compound; space group; case; functional; result
Cr2AlB2; Cmmm; -; PBEsol; density of states within about 0.4 eV of the Fermi energy 0.556 states/eV per atom
MgCoZn12; C2/m; neutral zinc vacancy defect (site 2 of 4), 28-atom host supercell; HSE06; density of states within about 0.4 eV of the Fermi energy 0.246 states/eV per atom
AlB2-type CrB2; P6/mmm; Al substituting for Cr, 25% Al; HSE12s; "density of states within about 0.4 eV of the Fermi energy 0.158 states/eV per atom; spin polarization P close to the Fermi level 14.12 %; total spin magnetic moment of the cell 7.163 μB; largest atomic spin magnetic moment 2.617 μB"
Ba2ScSnO6; Fm-3m; -; r²SCAN; density of states within about 0.4 eV of the Fermi energy 0.712 states/eV per atom
Co2HfSiGe; Cmcm; -; optB88-vdW; density of states within about 0.4 eV of the Fermi energy 0.623 states/eV per atom
LaSn2Sb; P4/mmm; cadmium-for-antimony substitution, site fraction 1/8; mBEEF; density of states within about 0.4 eV of the Fermi energy 0.583 states/eV per atom
TiRhPtZn; I-4m2; manganese-for-rhodium substitution, Mn doping level: 12.5%; r²SCAN; "density of states within about 0.4 eV of the Fermi energy 0.397 states/eV per atom; spin polarization P close to the Fermi level -7.46 %; total spin magnetic moment of the cell 2.729 μB; largest atomic spin magnetic moment 3.712 μB"
Sr2Pt6BP; R-3m; -; LDA; density of states within about 0.4 eV of the Fermi energy 0.370 states/eV per atom